Crystal & Space group & Method & Remark & Formation energy [eV/atom] \\
\hline
GaAl$_{3}$ & Cmmm & GGA-PBEsol & - & 0.01 \\
SrB$_{2}$HfO$_{6}$ & R$\bar{3}$c & SevenNet-l3i5 (machine-learned potential) & - & -3.00 \\
Al5B2P2N5 & R3m & PET-MAD-S 1.6 (machine-learned potential) & - & -0.96 \\
CdAlSbSe & R3m & r²SCAN & - & -0.54 \\
Zn$_{4}$S$_{3}$Te & P$\bar{4}$m2 & SCAN & doubtful: it includes the strain energy of another functional's geometry & -0.79 \\
BaSrCd$_{4}$Ag$_{2}$Zn$_{2}$ & Amm2 & r²SCAN & - & -0.25 \\
CdHg3ZnSe5 & Imm2 & SOGGA11 & - & -0.38 \\
MgY$_{3}$O & Pm$\bar{3}$m & SCAN & doubtful: it includes the strain energy of another functional's geometry & -1.35 \\